Calculated properties

- thermal ALD of TaN on N-terminated ε-TaN(10-11) from TaBr5, then H2, then NH3, doses: 10 Pa for 2 s then 100 Pa for 10 s then 100 Pa for 10 s, with 5 s purges: a mean-field microkinetic model on optB88-vdW//rev-vdW-DF2 (worse than guessing on published processes) (remark: this model missed its lab check; the model lacks some of a nitride's states, so a lack of growth may be false; no growth of TaN; that may be false, as this functional puts deposition too far uphill) net number of N atoms deposited per unit area per cycle at 100 °C 0.00 atoms/nm², net number of Ta atoms deposited per unit area per cycle at 100 °C 0.00 atoms/nm², net number of N atoms deposited per unit area per cycle at 200 °C 0.00 atoms/nm², net number of Ta atoms deposited per unit area per cycle at 200 °C 0.00 atoms/nm², net number of N atoms deposited per unit area per cycle at 300 °C 0.00 atoms/nm², net number of Ta atoms deposited per unit area per cycle at 300 °C 0.00 atoms/nm²